hybrid DFT (HSE06) run on β-Si3N4 [P63/m], interstitial Pt, net spin 0 μB at charge +2 and 1 μB at charge +1 (remark: the spin is unsure; a lower electronic state was found; such values missed their lab check) finished: Franck–Condon shift d_FC in charge state +2, from the geometry of charge state +1 = 0.99 eV, mean number of phonons emitted (Huang–Rhys factor) on relaxing in charge state +2 from the charge +1 geometry = 16, effective phonon energy at charge +2, +2/+1 configuration coordinate = 54 meV, Franck–Condon shift d_FC in charge state +1, from the geometry of charge state +2 = 1.06 eV, mean number of phonons emitted (Huang–Rhys factor) on relaxing in charge state +1 from the charge +2 geometry = 19, effective phonon energy at charge +1, +2/+1 configuration coordinate = 48 meV
hybrid DFT (HSE06) run on monoclinic HfO2, (H_i + H_i) complex, total magnetic moment 0 μB for q = +2 and 1 μB for q = +1 (remark: one charge is never the lowest (negative U); the pair isn't bound at some charges; such values missed their lab check) finished: Franck–Condon shift d_FC in charge state +2, from the geometry of charge state +1 = 0.97 eV, mean number of phonons emitted (Huang–Rhys factor) on relaxing in charge state +2 from the charge +1 geometry = 24, effective phonon energy at charge +2, +2/+1 configuration coordinate = 34 meV, effective phonon energy at charge +1, +2/+1 configuration coordinate = 29 meV
DD-r2SCAN run on 4H-SiC [P63mc, #186], point defect Al_Si, at the h site of Si, total magnetic moment 1 μ_B for q = 0 and 0 μ_B for q = -1 (remark: from an extrapolated curve; such values missed their lab check) finished: Franck–Condon shift d_FC in charge state 0, from the geometry of charge state -1 = 0.14 eV, mean number of phonons emitted (Huang–Rhys factor) on relaxing in charge state 0 from the charge -1 geometry = 1.8
hybrid DFT (HSE06) run on alpha-quartz SiO2, point defect Os_Si, spin state with total moment 3 μB for defect charge -1 and 2 μB for defect charge -2, metastable form of the defect at charge -1 (remark: such values missed their lab check) finished: Franck–Condon shift d_FC in charge state -1, from the geometry of charge state -2 = 1.37 eV, mean number of phonons emitted (Huang–Rhys factor) on relaxing in charge state -1 from the charge -2 geometry = 57, effective phonon energy at charge -1, -1/-2 configuration coordinate = 19 meV, Franck–Condon shift d_FC in charge state -2, from the geometry of charge state -1 = 1.27 eV, mean number of phonons emitted (Huang–Rhys factor) on relaxing in charge state -2 from the charge -1 geometry = 38, effective phonon energy at charge -2, -1/-2 configuration coordinate = 27 meV
HISS run on Si, (Zn_Si + Fe_i) complex, total magnetic moment 4 μB for q = 0 and 3 μB for q = -1 (remark: such values missed their lab check) finished: Franck–Condon shift d_FC in charge state 0, from the geometry of charge state -1 = 0.10 eV, mean number of phonons emitted (Huang–Rhys factor) on relaxing in charge state 0 from the charge -1 geometry = 4.9, effective phonon energy at charge 0, 0/-1 configuration coordinate = 20 meV, Franck–Condon shift d_FC in charge state -1, from the geometry of charge state 0 = 0.10 eV, mean number of phonons emitted (Huang–Rhys factor) on relaxing in charge state -1 from the charge 0 geometry = 4.9, effective phonon energy at charge -1, 0/-1 configuration coordinate = 21 meV